First-principles data

tetragonal Al3Li (I4/mmm, #139), (100) face, 10.1 Å thick film by DFT (PBE) => surface energy γ 0.9 J m-2
trigonal Ga2NP (P3m1, #156), (11-20) face, 3.5 Å thick film by vdW-DF-C09 (remark: doubtful: it includes the strain energy of another functional's geometry) => surface energy γ 0.6 J m-2
AlTaO4 (P2/c), (001) surface, 4.9 Å film by HSE06@PBE => calculated energy gap 4.6 eV
CrVSe2Te2 (P-6m2), neutral V vacancy, 24-atom cell, from the pure elements by MACE-MPA-0 (machine-learned potential) (remark: doubtful: it includes the strain energy of another functional's geometry) => formation energy 1.5 eV
orthorhombic ordered Sn0.5Si0.5O2 (C222_1, #20) by DFT (PBEsol) => cell length a 7.208 Å, lattice parameter b 7.237 Å, c-axis lattice parameter 7.474 Å, mass density 3.591 g/cm^3, mean NN distance 1.688 Å, closest atom–atom distance 1.636 Å
O2-lithium cobalt oxide (P6_3mc, #186), (11-20) face, 5.6 Å thick film by DFT (PBEsol) => WF 4.6 eV [lab value: LiCoO2 (R-3m): work function 4.36 eV (p-type)]
SiSn (P3m1), Bi substituting for Sn (next to 3 Si and 1 Sn), 1 in 12 by DFT-LDA => cell length a 4.206 Å, c-axis lattice parameter 10.42 Å, average nearest-neighbor distance at the 4-coordinate dopant site 2.750 Å, relative change in volume per atom 1.426 %
epsilon-nickel nitride, (11-20) face, 11.5 Å thick film by DFT (PBE) => average DOS within approximately ±0.2 eV of the Fermi level 0.721 states/eV per atom
H2Al2SO3, sheet by PBE+D3(BJ) (remark: doubtful) => VBM depth below vacuum 2.9 eV
InP, (110) film, about 10 Å thick, with Sb for the outermost P by PBE+D4 => EA 3.9 eV
fluorite cadmium fluoride, (110) face, 3.9 Å thick film by DFT (PBE) => surface energy γ 0.4 J m-2
CdZnSn2O6 (R3) by DFT (PBE) (remark: doubtful) => total (electronic + ionic) dielectric constant 15